Simulation summary

α-quartz GeO2 [P3121], complex formed by an O vacancy and N replacing O
functional: HSE
remark: N_O–v_O(0) has rearranged away from the named sites
total magnetisation (charge state 0): 1 μB

rubidium chromium vanadium oxide (RbCrV2O7) [P2/c], (210) facet, 2 O termination above O
functional: r2SCAN+U
E_surf: 0.72 J m⁻²

wurtzstannite Cu2ZnSnS4, Er replacing Cu, in the growth that favours it most
functional: r2SCAN with HSE06 band edges
remark: further charges may be stable
E_form (E_F at midgap): 2.29 eV

HfCrP [Pnma], dilute Al solute
functional: r²SCAN
remark: it replaces P
dissolution enthalpy under solute-saturated conditions: 0.52 eV
volume difference relative to the pure host: 7.4 Å³ per solute atom

CdIn4Sb4S [R3m]
functional: r2SCAN+rVV10
calculated band gap with SOC: 0.00 eV

lithium hafnium oxide (Li2HfO3) [C2/c], Mn replacing Hf, in the growth that favours it most
functional: r2SCAN with HSE06 band edges
remark: further charges may be stable
formation energy at the VBM for charge state +1: 0.11 eV
formation energy at the VBM for charge state -1: 4.03 eV
formation energy at the VBM for charge state -2: 7.98 eV
formation energy at the VBM for charge state -3: 14.65 eV

At2 Cl1 Gd1 [C2/m]
functional: r2SCAN+rVV10
exfoliation energy: 9.4 meV/Å^2
per-atom exfoliation energy: 57 meV per atom
exfoliation energy for a more favorable stacking order: 9.9 meV/Å^2
single-layer ionisation potential: 6.42 eV

intermetallic Sm3Au3Bi4 [I-43d], Sn replacing Bi, in the growth that favours it most
functional: r2SCAN+rVV10 with HSE06 band edges
E_form (E_F at midgap): 0.20 eV

intermetallic Zr3Zn [Pm-3n], (110) facet, Zn termination above Zr and, on the other side, Zr termination above Zr and Zr
functional: r²SCAN
averaged surface energy E_surf: 1.91 J m⁻²
mean tensile surface stress τ (in-plane average): 1.1 N/m

Ag1 Ge1 P3 Si1 [Cm], P vacancy, site 2a at 0.5 0 0.29
functional: r2SCAN with HSE06 band edges
(0/-1) defect level above the top of the valence band: 0.04 eV
(0/-1) defect level below the bottom of the conduction band: 0.27 eV

NiPd2Pt2 [I4/mmm], neutral Pd vacancy, Pd-rich
functional: r²SCAN
ΔE_f: 1.29 eV

V3Mo3Sb2 [R32]
functional: r²SCAN
average volume per atom: 15.6 Å³ per atom

scandium rhodium silicide (Sc5Rh4Si10) [P4/mbm], (110) facet, ScSi4 termination above 2 Rh
functional: r²SCAN
WF: 4.28 eV

orthorhombic YF3 [Pnma], La on Y's site, in the growth that favours it most
functional: r2SCAN with HSE06 band edges
formation energy at the VBM for charge state 0: 0.31 eV
formation energy at the VBM for charge state -1: 9.94 eV

Heusler Fe2TiSn, (100) facet, 2 Fe termination above TiSn and, on the other side, TiSn termination above 2 Fe
functional: r²SCAN
averaged surface energy E_surf: 1.84 J m⁻²
mean tensile surface stress τ (in-plane average): 3.0 N/m

alpha-B [R-3m], (0001) facet, B termination above B and B
functional: r²SCAN
Δz of surface B (positive away from the slab center): -0.37 Å

Fe3Co [I4/mmm], (101) surface, ending in half a plane of Fe over Fe, Fe and Co
functional: r²SCAN
Δz of surface Fe (positive away from the slab center): -0.17 Å

yttrium scandium oxide (Y7ScO12) [C2/c], (001) facet, YO2 termination above YScO2, from the bulk band edges
functional: HSE
VBM depth below vacuum: 6.08 eV

Sr2LaGaO5 [Fmmm], Mg on La's site
functional: r2SCAN with HSE06 band edges
number of unpaired electrons (q = +1): 0.00
number of unpaired electrons (q = 0): 1
number of unpaired electrons (q = -1): 0.00

Na4FeO4 [P-1], (001) surface, ending in Na over O
functional: r2SCAN+U
site-projected magnetic moment of the outermost Fe atoms: 3.03 μB

hexagonal La2O3 [P-3m1], Ge on La's site next to Hf on La's site
functional: HSE
remark: the host may rearrange around Ge_La–Hf_La(0)
total magnetisation (charge state 0): 0 μB

ordered Bi2Se0.5S2.5 [C2/m], (11-2) facet, Bi2S2 termination above SeS
functional: r2SCAN+rVV10
E_surf: 0.34 J m⁻²

Nb0.5Ta0.5C [Fm-3m], random alloy
functional: r²SCAN
average volume per atom: 11.2 Å³ per atom

cubic HfV2O7 [Pa-3], Mo replacing vanadium
functional: HSE
remark: further charges may be stable
(+1/0) defect level above the top of the valence band: 3.46 eV
(+1/0) defect level below the bottom of the conduction band: 0.68 eV

palladium selenide (Pd5Se) [C2/m], (001) facet, Pd termination above Pd and Pd
functional: r²SCAN
WF: 4.83 eV

intermetallic Ti3Rh2Pt [Cmmm], (110) facet, a half layer of Rh termination above Ti and Rh and, on the other side, a half layer of Rh termination above Ti and Pt
functional: r²SCAN
averaged surface energy E_surf: 2.34 J m⁻²
mean tensile surface stress τ (in-plane average): 3.5 N/m

SrS3 [P-421m], As on S's site, site 2c at 0 0.5 0.19
functional: DD-RSH-CAM
(+1/0) defect level above the top of the valence band: 0.72 eV
(+1/0) defect level below the bottom of the conduction band: 2.32 eV
(0/-1) defect level above the top of the valence band: 1.60 eV
(0/-1) defect level below the bottom of the conduction band: 1.45 eV

Ag2HgGeS4 [Pc]
functional: r2SCAN with HSE06 band edges
p-type pinning level above the valence band edge: 0.38 eV
n-type Fermi-level limit below the conduction band edge: 0.24 eV

lithium tin selenide (Li2SnSe3) [Cc], (11-1) facet, 2 Se termination above 2 Li, from the bulk band edges
functional: HSE
electron affinity: 4.15 eV

β-Ga2O3 [C2/m], C on O's site next to Zn on Ga's site
functional: HSE
remark: the host may rearrange around C_O–Zn_Ga(+5); C_O–Zn_Ga(+5) may not be converged
total magnetisation (charge state +5): 0 μB

fcc Ir, Ti at infinite dilution
functional: r²SCAN
remark: it replaces Ir
impurity solution energy relative to its pure element: -2.92 eV
dissolution enthalpy under solute-saturated conditions: 0.36 eV
volume difference relative to the pure host: 0.3 Å³ per solute atom
strongest solute–vacancy binding energy among neighboring sites: -0.31 eV

yttrium copper sulfide (YCuS2) [Pnma]
functional: r2SCAN with HSE06 band edges
p-type pinning level above the valence band edge: 0.50 eV
n-type Fermi-level limit below the conduction band edge: 1.24 eV